Relaxed structures from a DFT study of C on Sb's site at the Ga core of the 90° Shockley partial in GaSb (F-43m)

They can include metastable forms and reference structures, such as a clean host or a free molecule. Learned potentials proposed many of the starting structures, and made any amorphous part.

The defect in the dipole's cell (CGa288Sb287, charge -1), relaxed in r2SCAN:
576
Lattice="21.2393 -21.3152 0.0118 23.7565 21.3152 -0.032 0 0 17.3492" pbc="T T T"
Sb 22.128 -18.208 0.008
Ga 24.608 -17.314 0.009
Sb 24.494 -14.657 0.006
Sb 16.975 -14.627 0.007
Ga 19.489 -13.747 0.01
Ga 26.967 -13.739 0.009
Sb 11.88 -11.074 0.022
Sb 19.447 -11.085 0.009
Sb 26.927 -11.093 0.003
Ga 21.959 -10.207 0.006
Ga 14.396 -10.144 0.007
Sb 29.43 -7.574 -0.003
Sb 21.988 -7.547 0.009
Ga 24.496 -6.66 0.005
Ga 31.92 -6.707 0.019
Ga 9.31 -6.598 0.012
Ga 16.984 -6.64 0.004
Sb 31.967 -4.054 0.017
Sb 24.611 -3.998 0.007
Sb 9.218 -3.94 0.026
Ga 4.15 -3.108 0.011
Ga 19.663 -3.107 0.001
Ga 27.121 -3.103 -0.003
Sb 19.953 -0.457 0.034
Ga 1.229 0.447 0.021
Ga 22.477 0.45 0.002
Sb 22.833 3.096 0.007
Sb 38.351 3.069 0.002
Sb 15.448 3.167 0.045
Ga 17.931 4.01 0.023
Ga 25.359 4.007 0.002
Ga 40.849 4.026 -0.015
Sb 33.096 6.616 0.023
Sb 18.041 6.653 0.017
Sb 25.489 6.665 0.002
Ga 20.525 7.543 0.005
Ga 35.627 7.542 -0.006
Ga 28.013 7.551 0.003
Sb 13.122 10.164 -0.011
Sb 20.563 10.195 0.006
Sb 28.06 10.214 -0.002
Ga 15.604 11.034 0.03
Ga 23.049 11.099 -0.006
Ga 30.578 11.109 0.01
Sb 23.019 13.758 -0.011
Sb 30.56 13.776 -0.006
Ga 18.053 14.57 -0.014
Ga 25.511 14.653 -0.015
Sb 25.408 17.311 -0.025
Ga 20.405 18.184 -0.02
Sb 3.766 -0.453 0.078
Ga 8.619 0.381 0.064
Ga 33.069 3.92 0.069
Sb 15.582 13.674 0.07
Ga 34.467 -3.261 0.189
Ga 14.809 0.615 0.507
Sb 34.987 -0.68 0.693
Sb 37.627 -0.652 1.917
Ga 12.658 0.467 1.938
Sb 13.257 -3.736 1.999
Sb 30.631 -11.116 2.147
Ga 13.158 -6.453 2.139
Ga 15.9 -3.045 2.118
Sb 31.099 -0.497 2.123
Ga 26.263 0.459 2.098
Ga 42.518 0.475 2.134
Sb 11.86 3.075 2.113
Ga 7.061 4.019 2.139
Ga 9.425 7.569 2.105
Sb 21.653 17.288 2.147
Ga 24.123 18.193 2.143
Sb 18.39 -18.187 2.174
Ga 20.884 -17.293 2.177
Sb 28.201 -14.651 2.16
Sb 20.757 -14.641 2.175
Ga 15.658 -13.779 2.177
Ga 23.252 -13.759 2.172
Sb 15.651 -11.088 2.17
Sb 23.206 -11.103 2.171
Ga 33.127 -10.295 2.164
Ga 18.18 -10.201 2.181
Ga 25.698 -10.211 2.173
Ga 10.626 -10.124 2.193
Sb 33.115 -7.667 2.168
Sb 25.719 -7.558 2.172
Sb 18.216 -7.529 2.189
Sb 10.634 -7.42 2.188
Ga 20.745 -6.657 2.18
Ga 28.213 -6.68 2.165
Sb 5.455 -3.969 2.187
Sb 20.865 -3.995 2.189
Sb 28.304 -4.022 2.166
Ga 38.006 -3.269 2.167
Ga 30.797 -3.157 2.189
Ga 23.39 -3.097 2.173
Sb 23.71 -0.445 2.16
Ga 5.065 0.453 2.231
Sb 4.606 3.099 2.168
Sb 19.122 3.086 2.187
Sb 26.626 3.107 2.156
Ga 36.935 3.869 2.165
Ga 21.619 3.99 2.179
Ga 29.199 3.974 2.163
Ga 14.254 4.121 2.184
Sb 21.748 6.646 2.173
Sb 36.885 6.581 2.154
Sb 14.336 6.734 2.181
Sb 29.293 6.65 2.163
Ga 16.828 7.541 2.184
Ga 31.839 7.523 2.205
Ga 24.247 7.557 2.17
Sb 16.848 10.177 2.194
Sb 24.297 10.217 2.167
Sb 31.872 10.221 2.178
Ga 19.321 11.078 2.174
Ga 26.802 11.117 2.164
Sb 19.288 13.727 2.17
Sb 26.785 13.778 2.157
Ga 21.761 14.633 2.16
Ga 29.293 14.687 2.165
Sb 23.78 20.854 2.152
Ga 35.588 -6.818 2.278
Ga 7.968 -3.039 2.266
Ga 18.85 0.435 2.258
Sb 34.285 3.015 2.291
Sb 35.562 -4.185 2.377
Sb 7.635 -0.378 2.372
Sb 16.357 -0.446 2.357
Ga 33.546 0.448 2.609
C 12.78 -0.315 3.908
Ga 12.497 -2.32 4.128
Sb 41.234 -0.46 4.242
Ga 29.864 0.449 4.244
Ga 38.658 0.457 4.201
Sb 22.133 -18.204 4.345
Ga 24.611 -17.307 4.345
Sb 24.487 -14.658 4.342
Sb 16.971 -14.641 4.34
Ga 19.487 -13.759 4.342
Ga 26.969 -13.779 4.336
Sb 11.882 -11.086 4.35
Sb 19.451 -11.098 4.342
Sb 26.912 -11.132 4.337
Ga 29.395 -10.265 4.323
Ga 21.961 -10.217 4.341
Ga 14.392 -10.133 4.325
Sb 21.992 -7.558 4.342
Sb 29.384 -7.63 4.333
Sb 14.42 -7.435 4.299
Ga 31.883 -6.854 4.337
Ga 24.495 -6.662 4.34
Ga 9.404 -6.373 4.345
Sb 31.882 -4.235 4.333
Sb 24.61 -4.005 4.336
Sb 9.543 -3.656 4.335
Ga 4.12 -3.12 4.345
Ga 27.113 -3.11 4.331
Sb 3.765 -0.46 4.345
Sb 27.374 -0.454 4.308
Ga 1.259 0.458 4.324
Sb 15.372 2.982 4.284
Sb 22.855 3.102 4.34
Sb 38.321 3.102 4.318
Sb 8.255 3.181 4.331
Ga 17.852 3.926 4.338
Ga 25.382 4.008 4.329
Ga 40.846 4.013 4.305
Ga 10.696 4.126 4.262
Sb 18.006 6.596 4.345
Sb 10.658 6.746 4.273
Sb 25.511 6.674 4.33
Ga 20.494 7.508 4.337
Ga 35.628 7.526 4.333
Ga 13.131 7.599 4.347
Ga 28.036 7.575 4.327
Sb 13.12 10.221 4.347
Sb 20.548 10.166 4.336
Sb 28.095 10.251 4.326
Ga 23.034 11.084 4.335
Ga 30.619 11.182 4.333
Sb 23.008 13.743 4.329
Sb 30.645 13.875 4.321
Ga 18.055 14.596 4.348
Ga 25.499 14.641 4.323
Sb 25.387 17.297 4.313
Ga 20.413 18.202 4.312
Ga 16.971 -6.593 4.359
Sb 39.22 -4.07 4.362
Sb 17.045 -3.929 4.371
Ga 19.615 -3.091 4.356
Sb 19.978 -0.445 4.45
Ga 14.702 0.263 4.359
Ga 22.527 0.451 4.375
Sb 30.428 3.067 4.359
Sb 33.09 6.605 4.404
Ga 15.62 11.029 4.37
Sb 15.605 13.657 4.409
Ga 34.291 -3.288 4.543
Ga 33.052 3.907 4.466
Ga 8.941 0.599 4.551
Sb 33.799 -0.693 5.066
Ga 11.392 0.481 5.173
Sb 31.146 -0.669 6.264
Sb 11.857 3.007 6.322
Ga 13.153 -6.441 6.433
Sb 13.212 -3.714 6.4
Ga 7.963 -3.043 6.428
Sb 37.666 -0.5 6.433
Ga 42.502 0.461 6.419
Ga 14.288 3.988 6.445
Sb 18.365 -18.199 6.511
Ga 20.867 -17.308 6.513
Sb 20.745 -14.651 6.516
Sb 28.2 -14.635 6.515
Ga 23.244 -13.771 6.514
Ga 15.704 -13.726 6.508
Sb 15.674 -11.053 6.49
Sb 23.195 -11.114 6.514
Sb 30.633 -11.107 6.497
Ga 33.12 -10.257 6.528
Ga 18.201 -10.191 6.509
Ga 25.687 -10.229 6.506
Ga 10.627 -10.124 6.511
Sb 25.701 -7.577 6.511
Sb 33.111 -7.63 6.535
Sb 18.235 -7.532 6.508
Sb 10.636 -7.42 6.494
Ga 20.759 -6.657 6.512
Ga 28.194 -6.717 6.505
Sb 28.254 -4.071 6.508
Sb 5.454 -3.983 6.498
Sb 20.88 -4.001 6.508
Ga 30.743 -3.272 6.482
Ga 37.964 -3.167 6.51
Ga 23.405 -3.104 6.508
Sb 23.743 -0.455 6.528
Sb 7.452 -0.409 6.527
Ga 4.95 0.454 6.51
Ga 26.251 0.477 6.502
Sb 4.608 3.11 6.497
Sb 19.095 3.084 6.508
Sb 26.609 3.122 6.508
Ga 7.061 4.04 6.504
Ga 21.609 3.981 6.5
Ga 29.16 4.013 6.498
Ga 37.04 3.999 6.525
Sb 14.332 6.639 6.486
Sb 21.744 6.643 6.504
Sb 29.279 6.678 6.505
Sb 36.95 6.669 6.499
Ga 16.812 7.514 6.513
Ga 24.248 7.546 6.497
Ga 9.432 7.572 6.457
Ga 31.817 7.565 6.538
Sb 16.842 10.158 6.535
Sb 24.299 10.208 6.498
Sb 31.865 10.249 6.509
Ga 19.322 11.054 6.505
Ga 26.805 11.105 6.494
Sb 19.3 13.701 6.501
Sb 26.784 13.768 6.488
Ga 21.763 14.643 6.496
Ga 29.29 14.674 6.48
Sb 21.66 17.303 6.486
Ga 24.134 18.207 6.483
Sb 23.812 20.871 6.46
Ga 35.597 -6.805 6.583
Sb 35.569 -4.173 6.65
Ga 15.811 -2.995 6.578
Ga 18.574 0.454 6.555
Sb 34.519 3.069 6.636
Sb 15.94 -0.335 6.687
Ga 35.237 0.494 6.944
Sb 11.184 -0.366 8.009
Ga 11.729 -2.932 8.529
Ga 30.127 0.453 8.548
Ga 10.715 4.009 8.51
Ga 14.396 -10.14 8.648
Sb 14.423 -7.45 8.6
Sb 27.54 -0.458 8.605
Sb 41.389 -0.463 8.623
Ga 38.905 0.441 8.553
Sb 8.28 3.086 8.646
Sb 30.465 3.097 8.639
Sb 10.664 6.656 8.592
Ga 13.133 7.536 8.649
Sb 25.425 17.323 8.649
Sb 22.134 -18.209 8.681
Ga 24.614 -17.317 8.679
Sb 24.497 -14.66 8.681
Sb 16.975 -14.626 8.682
Ga 19.489 -13.747 8.687
Ga 26.969 -13.74 8.674
Sb 11.88 -11.07 8.684
Sb 19.447 -11.085 8.685
Sb 26.928 -11.093 8.676
Ga 21.959 -10.207 8.684
Ga 29.416 -10.214 8.664
Sb 29.429 -7.569 8.677
Sb 21.988 -7.547 8.688
Ga 24.496 -6.66 8.683
Ga 31.92 -6.707 8.697
Ga 9.318 -6.585 8.675
Ga 16.978 -6.633 8.672
Sb 31.967 -4.054 8.693
Sb 39.21 -4.101 8.654
Sb 17.114 -3.977 8.677
Sb 24.61 -3.998 8.684
Sb 9.235 -3.925 8.652
Ga 4.17 -3.095 8.677
Ga 19.654 -3.101 8.679
Ga 27.12 -3.102 8.675
Sb 3.841 -0.436 8.734
Sb 19.946 -0.45 8.657
Ga 8.715 0.419 8.68
Ga 1.28 0.45 8.689
Ga 22.474 0.454 8.652
Sb 22.833 3.1 8.674
Sb 38.352 3.07 8.678
Sb 15.498 3.219 8.67
Ga 33.068 3.921 8.743
Ga 17.973 4.044 8.683
Ga 25.36 4.009 8.673
Ga 40.85 4.027 8.662
Sb 33.095 6.617 8.694
Sb 18.06 6.679 8.685
Sb 25.491 6.668 8.673
Ga 35.626 7.545 8.662
Ga 20.542 7.56 8.676
Ga 28.014 7.554 8.676
Sb 13.125 10.167 8.661
Sb 20.573 10.208 8.678
Sb 28.063 10.219 8.67
Ga 15.607 11.036 8.702
Ga 23.059 11.11 8.667
Ga 30.581 11.116 8.681
Sb 15.584 13.676 8.744
Sb 23.028 13.768 8.663
Sb 30.568 13.785 8.659
Ga 18.054 14.572 8.661
Ga 25.522 14.664 8.658
Ga 20.406 18.185 8.656
Ga 34.466 -3.261 8.864
Ga 14.95 0.653 9.033
Sb 34.983 -0.68 9.369
Ga 12.65 0.633 9.99
Sb 37.623 -0.652 10.593
Sb 13.224 -3.843 10.659
Sb 11.876 3.127 10.691
Sb 18.394 -18.185 10.85
Sb 20.759 -14.642 10.849
Sb 28.204 -14.643 10.827
Ga 15.654 -13.769 10.846
Ga 23.255 -13.761 10.847
Sb 15.642 -11.075 10.831
Sb 23.206 -11.105 10.847
Sb 30.636 -11.128 10.816
Ga 33.13 -10.301 10.839
Ga 25.699 -10.214 10.848
Sb 33.116 -7.672 10.844
Sb 25.719 -7.56 10.849
Sb 10.636 -7.451 10.842
Ga 28.213 -6.682 10.846
Ga 13.174 -6.526 10.762
Sb 28.304 -4.023 10.844
Ga 38.004 -3.269 10.842
Ga 23.387 -3.094 10.849
Ga 15.854 -3.049 10.821
Sb 31.096 -0.497 10.8
Sb 23.689 -0.442 10.828
Ga 26.248 0.459 10.77
Ga 42.533 0.478 10.803
Sb 4.615 3.089 10.836
Sb 26.618 3.106 10.831
Ga 36.934 3.872 10.839
Ga 7.056 4.031 10.793
Ga 21.627 3.996 10.85
Ga 29.192 3.97 10.837
Ga 14.283 4.125 10.812
Sb 29.288 6.646 10.836
Sb 36.882 6.584 10.825
Sb 14.349 6.739 10.847
Sb 21.756 6.653 10.846
Ga 9.437 7.552 10.758
Ga 24.253 7.562 10.843
Sb 24.303 10.223 10.84
Sb 31.867 10.21 10.848
Ga 19.328 11.084 10.847
Ga 26.808 11.122 10.837
Sb 19.293 13.732 10.844
Sb 26.794 13.786 10.83
Ga 21.767 14.638 10.833
Ga 29.305 14.693 10.832
Sb 21.661 17.292 10.821
Ga 24.133 18.198 10.814
Sb 23.803 20.859 10.812
Ga 20.89 -17.295 10.851
Ga 18.175 -10.198 10.854
Ga 10.622 -10.146 10.861
Sb 18.206 -7.526 10.861
Ga 20.736 -6.652 10.853
Sb 5.477 -3.958 10.857
Sb 20.861 -3.988 10.864
Ga 30.797 -3.157 10.865
Ga 7.994 -3.017 10.873
Sb 16.403 -0.437 10.948
Ga 18.888 0.44 10.892
Ga 5.155 0.451 10.899
Sb 19.132 3.097 10.855
Ga 31.834 7.514 10.877
Ga 16.841 7.551 10.854
Sb 16.853 10.185 10.867
Ga 35.589 -6.82 10.953
Sb 7.769 -0.349 11.043
Sb 34.284 3.016 10.965
Sb 35.561 -4.187 11.052
Ga 33.544 0.448 11.285
Sb 12.637 -0.376 12.56
Ga 12.08 -2.973 12.893
Sb 41.238 -0.46 12.908
Ga 29.855 0.449 12.918
Ga 38.661 0.459 12.872
Ga 10.678 4.088 12.892
Sb 10.661 6.716 12.93
Sb 22.141 -18.206 13.018
Ga 24.621 -17.314 13.019
Sb 24.493 -14.664 13.015
Sb 16.966 -14.63 13.014
Ga 19.486 -13.758 13.014
Ga 26.974 -13.781 13.01
Sb 11.879 -11.095 13.024
Sb 19.447 -11.097 13.014
Sb 26.915 -11.135 13.012
Ga 29.404 -10.284 12.999
Ga 21.958 -10.215 13.014
Ga 14.391 -10.141 13.001
Sb 21.986 -7.555 13.015
Sb 29.389 -7.644 13.009
Sb 14.406 -7.449 12.975
Ga 31.884 -6.857 13.012
Ga 24.491 -6.662 13.014
Ga 16.955 -6.6 13.032
Ga 9.391 -6.497 13.023
Sb 31.882 -4.238 13.008
Sb 39.22 -4.071 13.035
Sb 24.61 -4.004 13.009
Sb 17.038 -3.93 13.046
Sb 9.417 -3.793 13.018
Ga 4.132 -3.117 13.014
Ga 19.611 -3.084 13.03
Ga 27.112 -3.109 13.006
Sb 3.795 -0.456 12.997
Sb 27.362 -0.453 12.982
Ga 1.278 0.457 12.985
Ga 22.509 0.45 13.049
Sb 15.422 3.079 12.964
Sb 22.845 3.101 13.019
Sb 30.423 3.065 13.033
Sb 38.321 3.105 12.991
Sb 8.219 3.197 13.004
Ga 17.904 3.971 13.019
Ga 25.374 4.003 13.006
Ga 40.845 4.021 12.977
Sb 18.027 6.628 13.022
Sb 25.505 6.669 13.006
Ga 20.514 7.525 13.013
Ga 35.625 7.52 13.007
Ga 13.133 7.579 13.019
Ga 28.029 7.563 13.002
Sb 13.121 10.205 13.021
Sb 20.557 10.179 13.011
Sb 28.084 10.237 13.001
Ga 15.619 11.023 13.045
Ga 23.042 11.092 13.009
Ga 30.608 11.15 13.008
Sb 23.014 13.749 13.003
Sb 30.621 13.836 12.997
Ga 18.054 14.594 13.022
Ga 25.505 14.645 12.996
Sb 25.397 17.301 12.986
Ga 20.414 18.202 12.984
Sb 19.956 -0.438 13.125
Ga 15.127 0.403 13.099
Ga 33.049 3.904 13.14
Sb 33.087 6.6 13.079
Sb 15.604 13.652 13.084
Ga 34.29 -3.289 13.218
Ga 8.834 0.634 13.388
Sb 33.796 -0.693 13.741
Ga 11.106 0.638 14.478
Sb 31.142 -0.669 14.937
Sb 37.668 -0.5 15.103
Ga 42.501 0.461 15.083
Sb 11.821 3.144 15.055
Ga 9.446 7.531 15.139
Sb 23.811 20.87 15.118
Sb 18.365 -18.197 15.181
Ga 20.869 -17.308 15.186
Sb 20.745 -14.651 15.187
Sb 28.197 -14.632 15.198
Ga 23.245 -13.772 15.185
Ga 15.701 -13.718 15.188
Sb 23.194 -11.115 15.185
Sb 30.641 -11.138 15.173
Sb 15.666 -11.043 15.177
Ga 33.12 -10.265 15.201
Ga 10.621 -10.157 15.194
Ga 18.198 -10.193 15.182
Ga 25.687 -10.231 15.179
Sb 25.7 -7.579 15.183
Sb 33.111 -7.636 15.208
Sb 10.632 -7.464 15.193
Sb 18.229 -7.533 15.18
Ga 20.753 -6.656 15.185
Ga 28.195 -6.722 15.175
Ga 13.163 -6.536 15.167
Sb 28.254 -4.075 15.18
Sb 5.433 -4.007 15.178
Sb 20.883 -3.999 15.177
Sb 13.203 -3.852 15.157
Ga 30.742 -3.273 15.156
Ga 37.964 -3.168 15.183
Ga 7.936 -3.07 15.175
Ga 23.406 -3.103 15.18
Ga 15.795 -2.995 15.236
Sb 23.726 -0.452 15.207
Ga 4.872 0.442 15.22
Ga 26.237 0.476 15.178
Sb 4.606 3.105 15.181
Sb 19.089 3.079 15.201
Sb 26.603 3.119 15.184
Ga 7.058 4.048 15.199
Ga 14.307 3.979 15.16
Ga 21.604 3.977 15.186
Ga 29.155 4.007 15.174
Ga 37.04 4 15.199
Sb 14.331 6.633 15.171
Sb 21.741 6.639 15.183
Sb 29.273 6.671 15.181
Sb 36.949 6.67 15.175
Ga 16.812 7.512 15.195
Ga 24.245 7.541 15.176
Ga 31.812 7.552 15.215
Sb 16.841 10.156 15.212
Sb 24.294 10.202 15.175
Sb 31.857 10.232 15.187
Ga 19.321 11.052 15.181
Ga 26.8 11.095 15.171
Sb 19.299 13.7 15.176
Sb 26.774 13.756 15.164
Ga 21.762 14.641 15.169
Ga 29.281 14.651 15.162
Sb 21.659 17.301 15.158
Ga 24.133 18.206 15.154
Ga 35.596 -6.808 15.257
Sb 35.569 -4.175 15.324
Sb 7.347 -0.46 15.273
Ga 18.604 0.441 15.286
Sb 34.519 3.069 15.309
Sb 15.986 -0.34 15.491
Ga 35.238 0.494 15.616
Sb 11.162 -0.345 17.08
Ga 11.707 -2.956 17.221
Ga 38.907 0.44 17.224
Ga 30.127 0.452 17.221
Ga 29.419 -10.222 17.332
Sb 14.426 -7.454 17.342
Sb 39.209 -4.102 17.328
Sb 17.126 -3.987 17.326
Sb 27.541 -0.459 17.275
Sb 41.392 -0.463 17.292
Sb 8.264 3.065 17.335
Sb 30.466 3.096 17.313
Ga 10.698 4 17.284
Sb 10.659 6.647 17.311
Ga 13.127 7.533 17.333
